Calculated properties

When wurtzite GaN with Lu on 41.7% of the cation sites (stress-free, one quasi-random Ga28Lu20N48 cell, uniform polarization reversal through the layered hexagonal structure) is calculated with PBEsol (remark: the same calculation in r2SCAN+rVV10 missed its lab check; real films switch at far lower fields), the homogeneous-switching coercive field from the path's steepest slope, forward is 16.0 MV/cm and the homogeneous-switching coercive field from the path's steepest slope, backward is 17.4 MV/cm.

When La-substituted wurtzite AlN (8.33% cation-site substitution) (film orientation (0001), biaxial strain 0%, one Al44La4N48 SQS, switching path: uniform, via layered hexagonal) is calculated with PBEsol (remark: the same calculation in r2SCAN+rVV10 missed its lab check; real films switch at far lower fields), the homogeneous-switching coercive field from the path's steepest slope, forward is 34.0 MV/cm and the homogeneous-switching coercive field from the path's steepest slope, backward is 33.3 MV/cm.

We ran r2SCAN on Mn-substituted polar orthorhombic HfO2 with Mn on 6.25% of cation sites and 3.12% of the O sites vacant to compensate it (no applied stress, one quasirandom Hf30Mn2O62 supercell, single-domain homogeneous reversal, Pbcm-mediated, O crossing from one side of the cation planes to the other) (remark: the same calculation in r2SCAN+rVV10 missed its lab check; real films switch at far lower fields) and found that its homogeneous-switching coercive field from the path's steepest slope, forward is 18.4 MV/cm and its homogeneous-switching coercive field from the path's steepest slope, backward is 18.5 MV/cm.

When La-substituted polar orthorhombic Hf0.5Zr0.5O2 with La on 6.25% of cation sites and 1.56% of the O sites vacant to compensate it (film orientation (111), biaxial strain +1%, one Hf15Zr15La2O63 SQS, switching path: uniform, polar ↔ spacer layer swap) is calculated with LDA (remark: the same calculation in r2SCAN+rVV10 missed its lab check; real films switch at far lower fields), the homogeneous-switching coercive field from the path's steepest slope, forward is 9.6 MV/cm and the homogeneous-switching coercive field from the path's steepest slope, backward is 3.9 MV/cm.

When polar Pca2₁ orthorhombic Hf0.5Zr0.5O2 (ε = 0% (biaxial), (111) film, Hf16Zr16O64 SQS supercell, uniform P reversal along the tetragonal-mediated path) is calculated with PBEsol (remark: the same calculation in r2SCAN+rVV10 missed its lab check; real films switch at far lower fields), the homogeneous-switching coercive field from the path's steepest slope, forward is 14.3 MV/cm and the homogeneous-switching coercive field from the path's steepest slope, backward is 14.4 MV/cm.

We ran LDA on wurtzite Al0.75Sc0.25N with substitutional Mg (4.17% of cations) and substitutional O (4.17% of anions) (zero pressure, single Al34Sc12Mg2N46O2 SQS realization, uniform (no nucleation or domain walls) switching through the layered hexagonal structure) (remark: the same calculation in r2SCAN+rVV10 missed its lab check; real films switch at far lower fields) and found that its homogeneous-switching coercive field from the path's steepest slope, forward is 12.1 MV/cm and its homogeneous-switching coercive field from the path's steepest slope, backward is 11.7 MV/cm.

When polar orthorhombic (Pca21) Hf0.5Zr0.5O2 with La on 3.12% of the cation sites, Sc on 3.12% of the cation sites and compensating vacancies on 1.56% of the O sites (stress-free, one quasi-random Hf15Zr15LaScO63 cell, uniform polarization reversal with oxygen crossing the cation planes, through Pbcm) is calculated with r²SCAN+rVV10 (remark: this method missed its lab check; real films switch at far lower fields), the homogeneous-switching coercive field from the path's steepest slope, forward is 16.1 MV/cm and the homogeneous-switching coercive field from the path's steepest slope, backward is 16.4 MV/cm.

When B-substituted wurtzite Al0.75Sc0.25N (12.5% cation-site substitution) (zero pressure, single Al30Sc12B6N48 SQS realization, uniform (no nucleation or domain walls) switching through the layered hexagonal structure) is calculated with LDA (remark: the same calculation in r2SCAN+rVV10 missed its lab check; real films switch at far lower fields), the homogeneous-switching coercive field from the path's steepest slope, forward is 15.1 MV/cm and the homogeneous-switching coercive field from the path's steepest slope, backward is 15.3 MV/cm.